## gallium antimonide (GaSb), thin (100)-oriented layer, ≈14 Å thick, Sb → P substitution at the outermost Sb sites
GGA-PBEsol results
mean nearest-neighbour distance: 2.628 Å
vertical distance between the top and bottom atoms: 9.946 Å
substituent–host nearest-neighbor distance in the film: 2.443 Å

## Ag8P (I4/mmm), (110) surface, 12.1 Å film
r²SCAN results
mean nearest-neighbour distance: 2.766 Å
distance between the top and bottom atomic planes of the slab: 10.09 Å
minimum interatomic distance: 2.641 Å

## BaSrF2 (R-3m), (11-20) surface, 6.6 Å film
r²SCAN results
mean nearest-neighbour distance: 2.432 Å
distance between the top and bottom atomic planes of the slab: 4.393 Å
minimum interatomic distance: 2.357 Å

## monoclinic NbCuTe₂ (P2₁/m, monoclinic), (001) facet, 20.6 Å thick layer
r²SCAN results
mean nearest-neighbour distance: 2.599 Å
distance between the top and bottom atomic planes of the slab: 18.95 Å
minimum interatomic distance: 2.498 Å

## Zr4RuRh (P4/mmm), (101) surface, 12.5 Å film
r²SCAN results
mean nearest-neighbour distance: 2.719 Å
distance between the top and bottom atomic planes of the slab: 11.51 Å
minimum interatomic distance: 2.511 Å

## tetragonal SmCoSb₂ (P4/nmm, tetragonal), (101) facet, 7.8 Å thick layer
GGA-PBEsol results
mean nearest-neighbour distance: 2.678 Å
distance between the top and bottom atomic planes of the slab: 6.910 Å
minimum interatomic distance: 2.407 Å

## trigonal Co₂Pt₃Ni (P3̄m1, trigonal), (0001) facet, 6.4 Å thick layer
r²SCAN results
mean nearest-neighbour distance: 2.564 Å
distance between the top and bottom atomic planes of the slab: 4.171 Å
minimum interatomic distance: 2.528 Å

## monoclinic USb₂O₆ (C2/m, monoclinic), two-dimensional (2D) nanosheet, 2 ML
r2SCAN+D3(BJ) results
mean nearest-neighbour distance: 1.924 Å
vertical distance between the top and bottom atoms: 8.163 Å
average layer spacing d_avg: 4.909 Å

## tetragonal Rb₂AsOF₅ (I4mm, tetragonal), (100) facet, 5.9 Å thick layer
HSE results
mean nearest-neighbour distance: 2.003 Å
distance between the top and bottom atomic planes of the slab: 5.108 Å
minimum interatomic distance: 1.654 Å

## Ir₄Rh₄Ni, thin (110)-oriented layer, ~11 Å thick, indexed on the ordered crystal's axes, outermost Ir replaced by Zn
GGA-PBEsol results
mean nearest-neighbour distance: 2.598 Å
vertical distance between the top and bottom atoms: 9.355 Å
substituent–host nearest-neighbor distance in the film: 2.622 Å

## rhombohedral LaYPS (R3m, rhombohedral), (112̄0) facet, 6.1 Å thick layer
r²SCAN results
mean nearest-neighbour distance: 2.791 Å
distance between the top and bottom atomic planes of the slab: 4.217 Å
minimum interatomic distance: 2.709 Å

## tetragonal Fr₂AsOF₅ (I4mm, tetragonal), (100) facet, 12.7 Å thick layer
HSE results
mean nearest-neighbour distance: 2.075 Å
distance between the top and bottom atomic planes of the slab: 11.84 Å
minimum interatomic distance: 1.654 Å

## BaSbSe2F (P21/c), sheet, 1 layer
r2SCAN+D3(BJ) results
mean nearest-neighbour distance: 2.594 Å
vertical distance between the top and bottom atoms: 10.81 Å
unit-cell parameter a: 6.208 Å
unit cell dimension b: 6.265 Å

## BeZnS2, (010) film, about 12 Å thick ({10-10} on the underlying hexagonal axes), with Se for the outermost S
GGA-PBEsol results
mean nearest-neighbour distance: 2.170 Å
vertical distance between the top and bottom atoms: 10.92 Å
substituent–host nearest-neighbor distance in the film: 2.217 Å

## Fe3Al2Ge (P63/mmc), (10-10) surface, 12.6 Å film
r²SCAN results
mean nearest-neighbour distance: 2.468 Å
distance between the top and bottom atomic planes of the slab: 11.39 Å
minimum interatomic distance: 2.254 Å

## orthorhombic Ge₃C₂ (Imm2, orthorhombic), (110) facet, 8.1 Å thick layer
r²SCAN results
mean nearest-neighbour distance: 2.017 Å
distance between the top and bottom atomic planes of the slab: 8.181 Å
minimum interatomic distance: 1.906 Å

## monoclinic CaSn₂Br₆ (C2/m, monoclinic), two-dimensional (2D) nanosheet, 1L nanosheet
rVV10 results
mean nearest-neighbour distance: 2.960 Å
vertical distance between the top and bottom atoms: 3.445 Å
unit-cell parameter a: 4.295 Å
unit cell dimension b: 22.51 Å

## orthorhombic BaSbO₂Cl (Cmcm, orthorhombic), (100) facet, 11.6 Å thick layer
HSE results
mean nearest-neighbour distance: 2.354 Å
distance between the top and bottom atomic planes of the slab: 11.48 Å
minimum interatomic distance: 1.964 Å

## Y₂Sb, thin (001)-oriented layer, ≈8 Å thick, Y → Lu substitution at the outermost Y sites
GGA-PBEsol results
mean nearest-neighbour distance: 3.126 Å
vertical distance between the top and bottom atoms: 5.267 Å
substituent–host nearest-neighbor distance in the film: 3.128 Å

## orthorhombic Zr₂PdSi₂ (Immm, orthorhombic), (100) facet, 3.8 Å thick layer
r²SCAN results
mean nearest-neighbour distance: 2.520 Å
distance between the top and bottom atomic planes of the slab: 2.226 Å
minimum interatomic distance: 2.421 Å

## TiGa2F8 (C2/m), (010) surface, 3.4 Å film
HSE results
mean nearest-neighbour distance: 1.822 Å
distance between the top and bottom atomic planes of the slab: 2.567 Å
minimum interatomic distance: 1.802 Å

## rhombohedral Sr₂RhZn (R3m, rhombohedral), (112̄0) facet, 6.5 Å thick layer
r²SCAN results
mean nearest-neighbour distance: 2.749 Å
distance between the top and bottom atomic planes of the slab: 4.292 Å
minimum interatomic distance: 2.386 Å

## orthorhombic InAu₂Sb (Pmmn, orthorhombic), (100) facet, 4.3 Å thick layer
GGA-PBEsol results
mean nearest-neighbour distance: 2.759 Å
distance between the top and bottom atomic planes of the slab: 3.824 Å
minimum interatomic distance: 2.754 Å

## La₂Pd₆Al, thin (101̄0)-oriented layer, ~10 Å thick, indexed on the ordered crystal's axes, outermost La replaced by Ce
GGA-PBEsol results
mean nearest-neighbour distance: 2.547 Å
vertical distance between the top and bottom atoms: 7.979 Å
substituent–host nearest-neighbor distance in the film: 2.798 Å